Simulation summary

## amorphous In-Ga-Zn-O (In:Ga:Zn = 2:1:2), O atom (bonded to 2 In and 1 Ga; 3.53 Å from the defect) at two interstitial H from a split H2 (charge 0; as one H on metal and a hydroxyl; the metals nearest to either H are In at 1.9 Å, Zn at 2.4 Å, Zn at 2.4 Å, Zn at 2.5 Å and Zn at 2.5 Å)
DFT (r2SCAN) results
remark: not checked against measurements; a learned potential made the glass; with the core hole its sign may differ
initial-state O 1s core-level shift (CLS) from the mean O binding energy in the defect-free film: -0.53 eV
O 1s binding energy shift without final-state effects, relative to the same atom in the absence of the defect: -0.02 eV

## a-InGaO (In:Ga = 2:1), O atom (neighbours Ga at 1.88 Å (which has 5 O), Ga at 1.91 Å (5 O), In at 2.20 Å (6 O), In at 2.46 Å (6 O)), defect-free, melt-quenched sample 7
DFT (r2SCAN) results
remark: not checked against measurements; a learned potential made the glass
initial-state O 1s core-level shift (CLS) from the mean O binding energy in the defect-free film: -0.33 eV

## amorphous In-Ga-Zn-O (In:Ga:Zn = 1:1:2), O atom (bonded to 1 Ga and 2 Zn; 3.21 Å from the defect) at interstitial H (charge -1; as H on metal; nearest metals Ga at 1.6 Å, In at 2.2 Å, Zn at 2.6 Å, Zn at 2.7 Å and Ga at 3.6 Å)
DFT (r2SCAN) results
remark: not checked against measurements; a learned potential made the glass; usually not the lowest form at this charge; includes a lasting rearrangement of the glass; without the cell's charged background, about 0.2 eV higher per unit of positive charge; with the core hole its sign may differ
initial-state O 1s core-level shift (CLS) from the mean O binding energy in the defect-free film: -0.33 eV
O 1s binding energy shift without final-state effects, relative to the same atom in the absence of the defect: -0.18 eV

## a-GaZnO (Ga:Zn = 5:1), O atom (bonded to 3 Ga; 3.63 Å from the defect) at interstitial H (charge +1; as a hydroxyl; nearest metals Ga at 2.5 Å, Ga at 2.6 Å, Ga at 3.1 Å, Ga at 3.4 Å and Ga at 3.5 Å)
DFT (r2SCAN) results
remark: not checked against measurements; a learned potential made the glass; without the cell's charged background, about 0.2 eV higher per unit of positive charge; with the core hole its sign may differ
initial-state O 1s core-level shift (CLS) from the mean O binding energy in the defect-free film: 0.48 eV
O 1s binding energy shift without final-state effects, relative to the same atom in the absence of the defect: 0.09 eV